First-principles data

r²SCAN molecular dynamics predicts that the recoil ejection of Pt from the surface of bare Pt(100) (kick along the outward normal to the Pt atom, which has 8 Pt-Pt bonds to the surface and is outermost, 1.23 nm² cell at 0 K, one trajectory after a recoil of 7.418 eV) has a force pulling the Pt atom back toward the surface at 214.26 fs of 0.68 eV/Å and a force pulling the Pt atom back toward the surface at 286.26 fs of 0.24 eV/Å.